Compound & System & Theory & Average Bader charge of Sn [e] & Average Bader charge of Hf [e] & Average Bader charge of Zr [e] & Average Bader charge of O [e] \\
\hline
Sn-doped polar orthorhombic Hf$_{0.5}$Zr$_{0.5}$O$_2$ (Pca2₁) with Sn on 6.25% of cation sites & epitaxial constraint: polar phase (001), biaxial strain +2%, orientation of lowest energy for this phase, 1 SQS, Hf$_{15}$Zr$_{15}$Sn$_2$O$_{64}$ & r²SCAN+rVV10 & 2.58 & 2.73 & 2.69 & -1.35 \\